Calculated properties

Crystal & System & Method & Remark & Result \\
\hline
gas-phase protolysis SiH(N(CH3)2)3 + CH3SH → SiH(N(CH3)2)2(SCH3) + HN(CH3)2 & - & transition-state theory with Eckart tunneling on ωB97M-V//ωB97X-D3(BJ) & this method missed its lab check on rates; part of the path wasn't followed, so the barrier may be higher & log₁₀[k$_∞$(100 °C)/(cm³ molec⁻¹ s⁻¹)] -25.7; log₁₀[k$_∞$(200 °C)/(cm³ molec⁻¹ s⁻¹)] -23.5; log₁₀[k$_∞$(300 °C)/(cm³ molec⁻¹ s⁻¹)] -22.1; log₁₀[k$_∞$(400 °C)/(cm³ molec⁻¹ s⁻¹)] -21.0 \\
wurtzite aluminum nitride & B–Be complex (B$_{Al}$–Be$_{Al}$), charge 0, spin 1/2, about C1 symmetry, nucleus: N with 1 B at 1.67 Å and 3 Al at 1.93 to 1.94 Å, 2.5 Å from the atom with the most spin & hybrid DFT (HSE06) & - & smallest-magnitude principal value of the ¹⁴N hyperfine tensor 10.6 MHz; ¹⁴N principal hyperfine coupling constant (middle by magnitude) 10.7 MHz; largest-magnitude principal value of the ¹⁴N hyperfine tensor 24.8 MHz; core spin-polarisation contribution to the ¹⁴N Fermi contact term -4.42 MHz \\